Computed values

Q: What does rev-vdW-DF2 give for the reaction Ru(Me-amd)2(CO)2(g) + 2 H2O(g) → Ru(s) + 2 CH3NC(CH3)NCH2(g) + 2 CO2(g) + 3 H2(g) (Me-amd: N,N'-dimethylacetamidinate) (remark: this method missed its lab check, putting depositions too far uphill)?
A: The electronic reaction energy is 3.10 eV, the reaction free energy with each gas at 1 bar (200 °C) is 0.02 eV, the reaction free energy with each gas at 1 bar (300 °C) is -0.48 eV and the reaction free energy with each gas at 1 bar (400 °C) is -0.98 eV.

Task: estimate the RPBE//rev-vdW-DF2 result for the reaction MoO2F2(g) + 1/2 chd(g) → Mo(s) + 1/3 C6H6(g) + CO2(g) + 2 HF(g) (chd: 1,3-cyclohexadiene) (remark: this method missed its lab check, putting depositions too far uphill).
Answer: electronic reaction energy 1.44 eV, reaction free energy with each gas at 1 bar (200 °C) 0.32 eV, reaction free energy with each gas at 1 bar (300 °C) 0.09 eV and reaction free energy with each gas at 1 bar (400 °C) -0.14 eV

Task: estimate the rev-vdW-DF2 result for the reaction Ir(cod)Cp(g) + 35/4 CH3OH(g) → Ir(s) + 35/4 CO(g) + 13 CH4(g) (cod: 1,5-cyclooctadiene) (remark: this method missed its lab check, putting depositions too far uphill).
Answer: electronic reaction energy -0.53 eV, reaction free energy with each gas at 1 bar (200 °C) -10.06 eV, reaction free energy with each gas at 1 bar (300 °C) -11.77 eV and reaction free energy with each gas at 1 bar (400 °C) -13.46 eV

Q: What does RPBE//rev-vdW-DF2 give for the reaction Rh(acac)(CO)2(g) + 1/2 BH3(g) → Rh(s) + 1/2 BH2OC(CH3)(CHC(CH3)(O))(g) + 2 CHCOH(g) + 1/2 CO2(g) (acac: acetylacetonate) (remark: this method missed its lab check, putting depositions too far uphill)?
A: The electronic reaction energy is 4.21 eV, the reaction free energy with each gas at 1 bar (200 °C) is 2.95 eV, the reaction free energy with each gas at 1 bar (300 °C) is 2.70 eV and the reaction free energy with each gas at 1 bar (400 °C) is 2.46 eV.